Simulation summary

We ran HSE06 on Cs4I3Br (Pmm2, no. 25) and found that its theoretical least direct gap is 4.62 eV, its density is 2.91 g/cm³ and its energy above competing phases is 48 meV/atom.

When VF3 (vanadium trifluoride) (P2_1/c, no. 14) is calculated with r2SCAN, the theoretical least direct gap is 0.62 eV.

When Al2SeS2 (C2/m, no. 12) is calculated with HSE06, the theoretical least direct gap is 1.55 eV, the density is 3.30 g/cm³ and the energy above competing phases is 85 meV/atom.

We ran r2SCAN on Bi2Mn3O8F2 (C2/m) and found that its theoretical least direct gap is 2.18 eV.